| crystal | case | theory | remark | base-10 logarithm of the limiting high-pressure rate constant k_∞ in cm³ molecule⁻¹ s⁻¹ at 100 °C | base-10 logarithm of the limiting high-pressure rate constant k_∞ in cm³ molecule⁻¹ s⁻¹ at 200 °C | base-10 logarithm of the limiting high-pressure rate constant k_∞ in cm³ molecule⁻¹ s⁻¹ at 300 °C | base-10 logarithm of the limiting high-pressure rate constant k_∞ in cm³ molecule⁻¹ s⁻¹ at 400 °C |
|---|---|---|---|---|---|---|---|
| the gas-phase protolysis Ti(OH)2F2 + H2O → Ti(OH)3F + HF | - | transition-state theory with Eckart tunneling on CCSD(T)//ωB97X-D3(BJ) | the same calculation in ωB97M-V missed its lab check on rates; its basis overbinds saddles with such heavy atoms, so the barrier is probably too low | -19.0 | -18.0 | -17.4 | -16.9 |
| gas-phase oxidative addition Cu(hfac) + CH3OH → CuH(CH3O)(hfac) | hfac: hexafluoroacetylacetonate | transition-state theory with Eckart tunneling on ωB97M-V//ωB97X-D3(BJ) | this method missed its lab check on rates; in ωB97M-V at 300 °C it's limited by the product's own Gibbs energy, so only an upper bound; a species has a lower, rearranged form; may be far slower at low pressure | -33.1 | -29.2 | -26.7 | -24.8 |
| the gas-phase ligand exchange InHF2 + SiH4 → InH2F + SiH3F | - | transition-state theory with Eckart tunneling on ωB97M-V//ωB97X-D3(BJ) | not checked against measurements; overstated, as the saddle lies below the reactants | -13.6 | -13.5 | -13.3 | -13.2 |
| gas-phase abstraction Pt(MeCp)(CH3)3 + CF3 → Pt(cyclo[C(CH2)CHCHCHCH])(CH3)3 + CHF3 | - | transition-state theory with Eckart tunneling on PBE0-D3(BJ)//ωB97X-D3(BJ) | not checked against measurements | -16.1 | -15.8 | -15.6 | -15.4 |
| Si(CH2CH3)3(CH3) + Zn(C2H5)2 → Si(CH2CH3)4 + Zn(C2H5)(CH3) (gas-phase ligand exchange) | - | transition-state theory with Eckart tunneling on PBE0-D3(BJ)//ωB97X-D3(BJ) | not checked against measurements | -45.9 | -39.8 | -35.8 | -32.9 |
| gas-phase abstraction Ru(CH3)Cp(CO)2 + CH3 → Ru(CH2)Cp(CO)2 + CH4 | - | transition-state theory with Eckart tunneling on ωB97M-V//ωB97X-D3(BJ) | not checked against measurements | -18.7 | -17.7 | -17.0 | -16.4 |
| reaction of NbCl3I2 with HI to form NbCl2I3 and HCl in the gas phase | - | transition-state theory with Eckart tunneling on CCSD(T)//ωB97X-D3(BJ) | the same calculation in ωB97M-V missed its lab check on rates; its basis overbinds saddles with such heavy atoms, so the barrier is probably too low | -17.3 | -16.5 | -16.0 | -15.7 |
| gas-phase ligand exchange Rh(Me-amd)(CO)2 + AlCl3 → RhCl(CO)2 + Al(Me-amd)Cl2 | Me-amd: N,N'-dimethylacetamidinate | transition-state theory with Eckart tunneling on PBE0-D3(BJ)//ωB97X-D3(BJ) | not checked against measurements; in ωB97M-V at 300 °C it's limited by collisions, so only an upper bound; overstated, as the saddle lies below the reactants; the pair may be trapped as a complex | -9.6 | -9.6 | -9.5 | -9.5 |
| Mo(C6H6)(CO)2 + CH4 → MoH(C6H6)(CH3)(CO)2 (gas phase, oxidative addition) | - | transition-state theory with Eckart tunneling on PBE0-D3(BJ)//ωB97X-D3(BJ) | the same calculation in ωB97M-V missed its lab check on rates; part of the path wasn't followed, so the barrier may be higher; may be far slower at low pressure | -17.2 | -16.2 | -15.6 | -15.1 |
| gas-phase protolysis Sc(Me-amd)Cp2 + N2H4 → Sc(NH2NH)Cp2 + HMe-amd | HMe-amd: N,N'-dimethylacetamidine, Me-amd: N,N'-dimethylacetamidinate | transition-state theory with Eckart tunneling on PBE0-D3(BJ)//ωB97X-D3(BJ) | the same calculation in ωB97M-V missed its lab check on rates; overstated, as the saddle lies below the reactants | -18.3 | -16.1 | -15.0 | -14.8 |
| the gas-phase protolysis Hf(N(CH3)2)4 + CH3CH(CH3)OH → Hf(CH3CH(CH3)O)(N(CH3)2)3 + HN(CH3)2 | - | transition-state theory with Eckart tunneling on r2SCAN-D4//ωB97X-D3(BJ) | the same calculation in ωB97M-V missed its lab check on rates; overstated, as the saddle lies below the reactants | -9.9 | -11.1 | -12.0 | -12.6 |
| reaction of GeH2(NH2)2 with NH3 to form GeH(NH2)3 and H2 in the gas phase | - | transition-state theory with Eckart tunneling on PBE0-D3(BJ)//ωB97X-D3(BJ) | the same calculation in ωB97M-V missed its lab check on rates | -34.7 | -30.4 | -27.6 | -25.5 |